crystal, space group, case, functional, longest O–neighbour distance in the first coordination sphere [Å], (100) out-of-plane strain [%]
strontium orthostannate, "Cmce, orthorhombic", -1% (100) biaxial strain, HSE06, 2.048, 0.806